First-principles data

shorted FeCAP made of (001)-oriented Pca21 HfO₂ and V(110) electrodes, film thickness 8 cation planes, BCC V electrodes strained to the film, sharp interfaces, single domain, cubic fluorite reference for P by r2SCAN+rVV10 (remark: the same calculation in HSE06 missed its lab check) → electron Schottky barrier height with polarization pointing away from the interface 1.36 eV, electron SBH at the interface on the head side of the polarization vector 0.99 eV, EF − EV at the interface that the polarisation points away from 3.59 eV, Φp (P pointing toward the interface) 3.96 eV
polar o-HfO₂(001) (space group Pca2_1) between TaN(001) electrodes in short circuit, 8 cation monolayers, rocksalt TaN epitaxially strained to the ferroelectric, atomically sharp interfaces, monodomain, P referenced to the Fm-3m fluorite phase by PBEsol with a finer k-mesh on r2SCAN+rVV10 geometries (remark: the same calculation in HSE06 missed its lab check; the electrode is strained by up to 6.4%; an electrode reconstructed) → electron Schottky barrier height with polarization pointing away from the interface 1.57 eV, electron SBH at the interface on the head side of the polarization vector 0.89 eV, EF − EV at the interface that the polarisation points away from 2.78 eV, Φp (P pointing toward the interface) 3.46 eV
a shorted capacitor of polar (Pca21) Hf0.5Zr0.5O2 (001) on Ti-ended TiN(111) and under W(110), 8 cation planes thick, ordered alloy, rock-salt TiN and bcc W strained to fit the film, abrupt single-domain model, polarization counted from cubic fluorite, polarized toward the top interface by spin-polarized r2SCAN+rVV10 on geometries relaxed without spin (remark: the same calculation in HSE06 missed its lab check) → electron Schottky barrier height with polarization pointing away from the interface 1.18 eV, electron SBH at the interface on the head side of the polarization vector 1.96 eV, EF − EV at the interface that the polarisation points away from 3.46 eV, Φp (P pointing toward the interface) 2.67 eV
a shorted capacitor of wurtzite Ga0.67Sc0.33N (0001) between Ti-ended TiN(111) electrodes, 8 cation planes thick, ordered alloy with zigzag chains of the rarer cation, rock-salt TiN strained to fit the film, single domain by HSE06 band edges on the r2SCAN+rVV10 line-up (remark: this method missed its lab check; an interface reacted) → electron Schottky barrier height with polarization pointing away from the interface 1.68 eV, electron SBH at the interface on the head side of the polarization vector 0.95 eV, EF − EV at the interface that the polarisation points away from 2.60 eV, Φp (P pointing toward the interface) 3.33 eV
shorted FeCAP made of (001)-oriented Pca21 Hf₀.₅Zr₀.₅O₂ and Zr(0001) electrodes, single-domain ordered-alloy slab with 8 cation planes, hexagonal close-packed zirconium strained to match it, abrupt contacts, P = 0 for cubic fluorite by HSE06 band edges on the r2SCAN+rVV10 line-up (remark: this method missed its lab check; the electrode is strained by up to 6.6%; an electrode reconstructed) → electron Schottky barrier height with polarization pointing away from the interface 1.32 eV, electron SBH at the interface on the head side of the polarization vector 1.76 eV, EF − EV at the interface that the polarisation points away from 4.45 eV, Φp (P pointing toward the interface) 4.00 eV
MFM capacitor of tetragonal (P4mm) BaTiO₃ (001) with its Ru-terminated RuAl(001) top and bottom electrodes shorted, 16 cation planes thick, ending in TiO2 below and BaO above, CsCl-type RuAl strained to fit the film, abrupt single-domain model, polarized away from the top interface by PBEsol on r2SCAN+rVV10 geometries (remark: the same calculation in HSE06 missed its lab check; the electrode is strained by up to 5.9%; carriers spilled into the film in r2SCAN+rVV10, so barriers and fields reflect a pinned band edge, not the interface) → electron Schottky barrier height with polarization pointing away from the interface -0.12 eV, electron SBH at the interface on the head side of the polarization vector -0.09 eV, EF − EV at the interface that the polarisation points away from 1.95 eV, Φp (P pointing toward the interface) 1.92 eV
wurtzite ZnO(0001) film sandwiched between Nb-terminated NbN(111) electrodes under short-circuit conditions, t = 8 cation layers, B1 NbN strain-matched to the film, single-domain state by PBEsol on r2SCAN+rVV10 geometries (remark: the same calculation in HSE06 missed its lab check; an interface reacted; carriers spilled into the film in r2SCAN+rVV10, so barriers and fields reflect a pinned band edge, not the interface) → electron Schottky barrier height with polarization pointing away from the interface -1.04 eV, electron SBH at the interface on the head side of the polarization vector -0.34 eV, EF − EV at the interface that the polarisation points away from 1.75 eV, Φp (P pointing toward the interface) 1.05 eV
slab of Pca2_1 HfO₂(111) in contact on both sides with the V face of short-circuited VN(111) electrodes, 6 cation monolayers, rocksalt VN epitaxially strained to the ferroelectric, atomically sharp interfaces, monodomain, P referenced to the Fm-3m fluorite phase by PBEsol on r2SCAN+rVV10 geometries (remark: the same calculation in HSE06 missed its lab check; the electrode is strained by up to 7.3%; an electrode reconstructed) → electron Schottky barrier height with polarization pointing away from the interface 1.17 eV, electron SBH at the interface on the head side of the polarization vector 1.32 eV, EF − EV at the interface that the polarisation points away from 3.20 eV, Φp (P pointing toward the interface) 3.06 eV
orthorhombic (Pca2_1) Hf₀.₅Zr₀.₅O₂(001) ferroelectric capacitor with O-terminated IrO₂(100) electrodes at zero bias, 8 cation planes thick, ordered alloy, rutile IrO2 strained to fit the film, abrupt single-domain model, polarization counted from cubic fluorite by PBEsol on r2SCAN+rVV10 geometries (remark: the same calculation in HSE06 missed its lab check; the film became distorted at an interface) → electron Schottky barrier height with polarization pointing away from the interface 3.06 eV, electron SBH at the interface on the head side of the polarization vector 1.44 eV, EF − EV at the interface that the polarisation points away from 0.96 eV, Φp (P pointing toward the interface) 2.58 eV
Pt(111)/wz-Al₀.₈₆Sc₀.₁₄N(0001)/Pt(111) heterostructure under short-circuit conditions, single-domain film of 8 cation layers, minority cations ordered in zigzag chains, sharp interfaces, fcc Pt electrodes strained to the film lattice by HSE06 band edges on the r2SCAN+rVV10 line-up (remark: this method missed its lab check) → electron Schottky barrier height with polarization pointing away from the interface 2.76 eV, electron SBH at the interface on the head side of the polarization vector 2.98 eV, EF − EV at the interface that the polarisation points away from 2.12 eV, Φp (P pointing toward the interface) 1.90 eV
short-circuited Al(001)/BaTiO₃(001)/Al(001) capacitor with a tetragonal P4mm film, 16 cation planes thick, ending in TiO2 below and BaO above, fcc Al strained to fit the film, abrupt single-domain model, polarized away from the top interface by PBEsol with a finer k-mesh on r2SCAN+rVV10 geometries (remark: the same calculation in HSE06 missed its lab check; an electrode reconstructed; carriers spilled into the film in r2SCAN+rVV10, so barriers and fields reflect a pinned band edge, not the interface) → electron Schottky barrier height with polarization pointing away from the interface -0.39 eV, electron SBH at the interface on the head side of the polarization vector -0.13 eV, EF − EV at the interface that the polarisation points away from 2.20 eV, Φp (P pointing toward the interface) 1.94 eV
a shorted capacitor of polar (Pca21) Hf0.5Zr0.5O2 (001) between Rh(111) electrodes, 8 cation planes thick, ordered alloy, fcc Rh strained to fit the film, abrupt single-domain model, polarization counted from cubic fluorite by r2SCAN+rVV10 (remark: the same calculation in HSE06 missed its lab check; the electrode is strained by up to 5.4%) → electron Schottky barrier height with polarization pointing away from the interface 2.34 eV, electron SBH at the interface on the head side of the polarization vector 2.59 eV, EF − EV at the interface that the polarisation points away from 2.28 eV, Φp (P pointing toward the interface) 2.03 eV